Computed values

Crystal  Case  Theory  Result
intermediate species in the gas-phase formation of Ti(SiH2Cl)(CH3)Cl2 from Ti(CH3)Cl3 and SiH2 via insertion  S = 0, new bonds formed and old bonds not yet broken  ωB97X-D3(BJ)  titanium–chlorine distance for the bond that the reaction cleaves 2.57 Å; MBO(Ti–Cl) for the bond broken during the reaction 0.42; d(Ti–Si) for the bond formed by the reaction 2.45 Å; bond order (Mayer) of the Ti–Si bond formed on going from reactants to products 0.88; d(Si–Cl) for the bond formed by the reaction 2.14 Å; bond order (Mayer) of the Si–Cl bond formed on going from reactants to products 0.88
reaction intermediate of TiCl4 + Al(C2H5)3 → Ti(C2H5)Cl3 + Al(C2H5)2Cl (ligand exchange, gas phase)  S = 0, new bonds formed and old bonds not yet broken  ωB97X-D3(BJ)  titanium–chlorine distance for the bond that the reaction cleaves 2.58 Å; MBO(Ti–Cl) for the bond broken during the reaction 0.50; aluminum–carbon distance for the bond that the reaction cleaves 2.03 Å; MBO(Al–C) for the bond broken during the reaction 0.63; d(Ti–C) for the bond formed by the reaction 2.43 Å; bond order (Mayer) of the Ti–C bond formed on going from reactants to products 0.52